Na4H3Cl [No. 166] by r2SCAN -> energy separation between the two highest valence bands 0.07 eV
ZnNiPdO4 [Imma] by r²SCAN+U -> ΔE to next VB (same spin) 0.22 eV
InLaTe2 [No. 38] by r²SCAN+rVV10 shifted to the HSE06 gap -> index of refraction for a-polarized light (589 nm) 2.38, b-axis refractive index at 589 nm 2.97, refractive index at 589 nm for light polarized along c 4.79
FeK2P2S6 [No. 14] by r²SCAN shifted to the HSE06 gap -> photon energy at which the direct absorption coefficient reaches 1 μm⁻¹ 3.99 eV, calculated offset of the absorption onset above the band gap 0.60 eV, photon energy at which the direct absorption coefficient reaches 10 μm⁻¹ 4.17 eV, coefficient of direct absorption for 589 nm light 0.00 per μm, ideal solar cell efficiency for a 0.5 μm thick absorber with direct absorption only 0.2 %
PbCs2At2Cl2 [No. 139] by r²SCAN+rVV10 -> Cs 5p orbital occupancy per atom 6.0, occupied Cs 5p band centre relative to the VBM -7.68 eV, Pb 6s orbital occupancy per atom 1.9, occupied Pb 6s band centre relative to the VBM -6.84 eV, Pb 6p orbital occupancy per atom 1.5, At 6p orbital occupancy per atom 5.5
NiCuSeS [No. 160] by r2SCAN -> logarithmic volume derivative of the magnetic moment 3.56, bulk modulus −V(∂P/∂V) 76.8 GPa
FeP3O11 [No. 15] by r²SCAN+U -> K0 16 GPa
SbP5 [No. 11] by r2SCAN -> real part of the dielectric constant at a wavelength of 633 nm 19, ε2 at 633 nm 20
Ag2Sc3C [No. 65] by r2SCAN -> magnetization M 0.2 μB per atom
Sn2Y6ON [No. 225] by r2SCAN -> average atomic basin volume of yttrium from Bader analysis 17.3 Å3, average atomic basin volume of tin from Bader analysis 42.7 Å3, average atomic basin volume of oxygen from Bader analysis 13.2 Å3, average atomic basin volume of nitrogen from Bader analysis 15.2 Å3
Ca2Sc2Sb2P [I4/mmm] by r²SCAN+rVV10 -> P-site Vzz 3.22 ×10²¹ V/m², (Vxx − Vyy)/Vzz at the P site 0.00
Y8GeP3Te3 [No. 166] by r²SCAN+rVV10 -> mean Bader effective charge QB of Y 1.62 e, mean Bader effective charge QB of Ge -2.09 e, mean Bader effective charge QB of P -2.12 e, mean Bader effective charge QB of Te -1.50 e
Zr5Sb3P [P63/mcm] by r2SCAN -> interband imaginary permittivity ε″ at 0.5 eV 59, interband imaginary permittivity ε″ at 0.75 eV 39, interband imaginary permittivity ε″ at 1 eV 32, interband imaginary permittivity ε″ at 1.25 eV 36, interband imaginary permittivity ε″ at 1.5 eV 33, interband imaginary permittivity ε″ at 2 eV 20
Sc2CuAl [Fm-3m] by r2SCAN -> cell volume per atom 18 Å³/atom
Cu2IrLa8 [No. 12] by r2SCAN -> Cu 3d orbital occupancy per atom 9.6, barycentre of the filled part of the Cu 3d band referenced to the Fermi energy -3.25 eV
KGeVSe3 [No. 11] by r²SCAN+rVV10 -> shortest Ge–Se distance 2.42 Å, shortest V–Se distance 2.44 Å, shortest K–Se distance 3.28 Å
LaPdTl [P-62m] by r2SCAN -> abs. cross section per particle volume (small sphere in water, 400–700 nm) 17 μm²/μm³, abs. cross section per particle volume (small sphere in water, 700–1350 nm) 5.3 μm²/μm³
IrHo [No. 221] by r2SCAN -> Ho 5d partial density of states at the Fermi level per eV per Ho atom 0.12, Ir 5d partial density of states at the Fermi level per eV per Ir atom 0.34
C4H6N2O3 [No. 19] by r²SCAN+rVV10 -> mean Bader effective charge QB of C 0.58 e, mean Bader effective charge QB of H 0.19 e, mean Bader effective charge QB of O -1.03 e, mean Bader effective charge QB of N -0.18 e
AlPdHf [No. 62] by r2SCAN -> ρλ along the worst axis 25.4 ×10⁻¹⁶ Ω m²
SbNS2F6 [No. 12] by r²SCAN+rVV10 -> size of the N NMR quadrupolar coupling CQ 0.300 MHz, highest NQR transition frequency for N 0.235 MHz, S-site Vzz 15.4 ×10²¹ V/m², (Vxx − Vyy)/Vzz at the S site 0.00, size of the S NMR quadrupolar coupling CQ 25.9 MHz, highest NQR transition frequency for S 12.9 MHz
Ge2P2S6 [No. 7] by r²SCAN+rVV10 -> calculated energy gap 2.4 eV
Tm2Te5 [No. 63] by r²SCAN+rVV10 -> abs. cross section per particle volume (small sphere in water, 400–700 nm) 20 μm²/μm³, abs. cross section per particle volume (small sphere in water, 700–1350 nm) 3.1 μm²/μm³
NiRbAsF6 [No. 143] by r²SCAN+U -> fully spin-polarised energy range at the top of the valence band 0.11 eV, opposite-spin CBM relative to the overall CBM 0.79 eV